Crystal & Space group & Functional & Result \\
\hline
tetragonal terbium protactinium molybdenum oxide TbPaMoO6 & P42nm & r²SCAN & Mo–O nearest-neighbor distance 2.03 angstrom; Pa–O nearest-neighbor distance 2.16 angstrom; Tb–O nearest-neighbor distance 2.24 angstrom \\
Ni2TaSn & P63/mmc & r²SCAN & smallest nickel–nickel separation d_min 2.42 angstrom; Ni–Sn nearest-neighbor distance 2.52 angstrom; Ni–Ta nearest-neighbor distance 2.69 angstrom \\
CrMnNi6 & P4/mmm & r²SCAN & Cr–Ni nearest-neighbor distance 2.49 angstrom; smallest nickel–nickel separation d_min 2.49 angstrom; Mn–Ni nearest-neighbor distance 2.50 angstrom \\
monoclinic La4BiPTe2 & P2/m & r²SCAN+rVV10 & La–P nearest-neighbor distance 3.03 angstrom; La–Bi nearest-neighbor distance 3.20 angstrom; La–Te nearest-neighbor distance 3.21 angstrom \\
tetragonal intermetallic CaZnGa6 & P4/mmm & r²SCAN & smallest gallium–gallium separation d_min 2.43 angstrom; Zn–Ga nearest-neighbor distance 2.60 angstrom; Ca–Ga nearest-neighbor distance 3.35 angstrom \\
orthorhombic intermetallic MgNiIn2 & Cmcm & r²SCAN & Ni–In nearest-neighbor distance 2.66 angstrom; Mg–Ni nearest-neighbor distance 2.77 angstrom \\
monoclinic indium protactinium tin telluride In3PaSn2Te6 & C2/m & r²SCAN+rVV10 & Pa–Te nearest-neighbor distance 3.01 angstrom; Sn–Te nearest-neighbor distance 3.16 angstrom; In–Te nearest-neighbor distance 3.28 angstrom \\
monoclinic intermetallic RhAl4 & C2/c & r²SCAN & Rh–Al nearest-neighbor distance 2.41 angstrom; smallest aluminum–aluminum separation d_min 2.59 angstrom \\
tetragonal C8H16HgMnN12S8 & I-4 & r²SCAN+rVV10 & N–H nearest-neighbor distance 1.01 angstrom; C–N nearest-neighbor distance 1.18 angstrom; C–S nearest-neighbor distance 1.62 angstrom; Mn–N nearest-neighbor distance 2.03 angstrom; Hg–S nearest-neighbor distance 2.60 angstrom \\
rhombohedral intermetallic Sc4Cu2AuGa & R-3m & r²SCAN & Sc–Cu nearest-neighbor distance 2.79 angstrom; Sc–Au nearest-neighbor distance 2.86 angstrom; Sc–Ga nearest-neighbor distance 2.86 angstrom \\
monoclinic barium gadolinium copper sulfide Ba2GdCu5S6 & C2/m & r²SCAN & Cu–S nearest-neighbor distance 2.18 angstrom; Gd–S nearest-neighbor distance 2.74 angstrom; Ba–S nearest-neighbor distance 3.19 angstrom \\
monoclinic Na2TeO3 & P21/c & r²SCAN & Te–O nearest-neighbor distance 1.88 angstrom; Na–O nearest-neighbor distance 2.36 angstrom \\
orthorhombic mercury sulfide HgS & Fddd & r²SCAN+rVV10 & Hg–S nearest-neighbor distance 2.38 angstrom \\
orthorhombic intermetallic VIr6Al5 & Immm & r²SCAN & Ir–Al nearest-neighbor distance 2.58 angstrom; V–Ir nearest-neighbor distance 2.62 angstrom \\
tetragonal intermetallic La2Cu4InSn3 & P-4m2 & r²SCAN & Cu–Sn nearest-neighbor distance 2.55 angstrom; Cu–In nearest-neighbor distance 2.67 angstrom; La–Sn nearest-neighbor distance 3.38 angstrom \\
C10H10O4 & P21/c & r²SCAN+rVV10 & C–H nearest-neighbor distance 1.08 angstrom; C–O nearest-neighbor distance 1.21 angstrom; smallest carbon–carbon separation d_min 1.39 angstrom \\
Gd3RhAl3Ge2 & P-62m & r²SCAN & Rh–Al nearest-neighbor distance 2.66 angstrom; Al–Ge nearest-neighbor distance 2.78 angstrom; Gd–Rh nearest-neighbor distance 2.89 angstrom \\
rhombohedral intermetallic HfCu8Au3 & R3m & r²SCAN & smallest copper–copper separation d_min 2.42 angstrom; Cu–Au nearest-neighbor distance 2.80 angstrom; Hf–Cu nearest-neighbor distance 2.84 angstrom \\
tetragonal intermetallic CuAl4 & I4/m & r²SCAN & smallest aluminum–aluminum separation d_min 2.72 angstrom; Cu–Al nearest-neighbor distance 2.75 angstrom \\
trigonal intermetallic Ti5Ni7 & P-3m1 & r²SCAN & smallest nickel–nickel separation d_min 2.34 angstrom; Ti–Ni nearest-neighbor distance 2.41 angstrom \\
orthorhombic intermetallic La2Ag4Zn3 & Fmmm & r²SCAN & smallest zinc–zinc separation d_min 2.70 angstrom; smallest silver–silver separation d_min 2.82 angstrom; La–Ag nearest-neighbor distance 3.17 angstrom \\
CuNiCr2O8 & C2/m & r²SCAN+U & Cr–O nearest-neighbor distance 1.61 angstrom; Cu–O nearest-neighbor distance 1.91 angstrom; Ni–O nearest-neighbor distance 2.00 angstrom \\
ScRh6Si4 & P-6m2 & r²SCAN & Rh–Si nearest-neighbor distance 2.37 angstrom; Sc–Rh nearest-neighbor distance 3.00 angstrom \\
orthorhombic intermetallic DyPdSn & Pnma & r²SCAN & Pd–Sn nearest-neighbor distance 2.68 angstrom; Dy–Pd nearest-neighbor distance 3.09 angstrom \\
monoclinic Y2Co2GeSiC & Cm & r²SCAN & Co–C nearest-neighbor distance 1.76 angstrom; Co–Si nearest-neighbor distance 2.29 angstrom; Co–Ge nearest-neighbor distance 2.36 angstrom; Y–C nearest-neighbor distance 2.57 angstrom \\
Mg4RhGa & I4/mcm & r²SCAN & Mg–Rh nearest-neighbor distance 2.70 angstrom; Rh–Ga nearest-neighbor distance 2.72 angstrom \\
orthorhombic silver indium selenide Ag2InSe3 & Fdd2 & r²SCAN+rVV10 & Ag–Se nearest-neighbor distance 2.56 angstrom; In–Se nearest-neighbor distance 2.58 angstrom \\
cubic K3TeF & Pm-3m & r²SCAN+rVV10 & K–F nearest-neighbor distance 2.61 angstrom; K–Te nearest-neighbor distance 3.69 angstrom \\
rhombohedral titanium vanadium sulfide Ti4VS8 & R-3m & r²SCAN & Ti–S nearest-neighbor distance 2.42 angstrom; V–S nearest-neighbor distance 2.47 angstrom \\
trigonal BaZnSbH & P3m1 & r²SCAN & Zn–H nearest-neighbor distance 1.70 angstrom; Ba–H nearest-neighbor distance 2.68 angstrom; Zn–Sb nearest-neighbor distance 2.70 angstrom \\
trigonal rubidium thallium selenide RbTlSe & P3m1 & r²SCAN+rVV10 & Tl–Se nearest-neighbor distance 2.97 angstrom; Rb–Se nearest-neighbor distance 3.31 angstrom \\
orthorhombic ordered BaGa0.5Al1.5 & Pmm2 & r²SCAN & Ga–Al nearest-neighbor distance 2.58 angstrom; smallest aluminum–aluminum separation d_min 2.64 angstrom; Ba–Al nearest-neighbor distance 3.64 angstrom; Ba–Ga nearest-neighbor distance 3.66 angstrom \\